Formula	Space group	Case	Theory	Remark	Energy relative to the R-3m order with 29% unlike pairs [meV/atom]
rhombohedral Sc4In3N7	R-3m	ordering with R-3m symmetry, 43% of pairs unlike	LDA	doubtful: it includes the strain energy of another functional's geometry	11.33
rhombohedral Pb7S4Se3	R3m	-	PBE	-	0.018